Calculated properties

formula	space group	method	result
Cu2HgO3	Pmmn	HSE06	computed min. direct gap 1.89 eV
Na2HfSi2O7	P-1	r2SCAN	computed min. direct gap 5.40 eV; computed E_gap with SO coupling 5.40 eV